Simulation summary

Q: What does PBEsol give for Ta5Pt (C2/m) (remark: without LO-TO splitting)?
A: The highest zone-center phonon frequency is 186 cm-1.

Q: What does r²SCAN give for gallium vanadate (I-4) (at 4 GPa) (remark: doubtful: it relaxed to a cell whose proportions differ from the given one's by over 8%; without LO-TO splitting)?
A: The highest zone-center phonon frequency is 912 cm-1.

Q: What does PBEsol give for the Cd-Rh-Ni-Sn compound CdRhNiSn (F-43m) (remark: without LO-TO splitting)?
A: The highest zone-center phonon frequency is 184 cm-1.

Task: estimate the PBEsol result for Al2Ga3P2Sb3 (R3m) (remark: without LO-TO splitting).
Answer: highest zone-center phonon frequency 412 cm-1